| formula | symmetry | functional | C11 [GPa] | C12 [GPa] | C13 [GPa] | C22 [GPa] | C23 [GPa] | C33 [GPa] |
|---|---|---|---|---|---|---|---|---|
| triclinic C10H10BrO5P | #2 | r2SCAN+rVV10 | 63.1 | 11.4 | 21.7 | 17.7 | 12.2 | 25.5 |